Computed values

* Al₂O₉Y₄ (P2₁/c): DFT-r2SCAN theoretical least direct gap 5.09 eV
* CaO₁₂Ti₆ (C2/m): DFT-r2SCAN largest atomic moment 0.37 μB, magnetisation 0.00 T
* Bi₂Cd (Pnnm): r²SCAN+rVV10 density 9.63 g/cm³, energy above competing phases 77 meV/atom, cohesive energy 2.06 eV/atom, states at Fermi level 0.47 per eV per atom
* VAuB (Cmcm): DFT-r2SCAN magnetic moment 0.0 μB/atom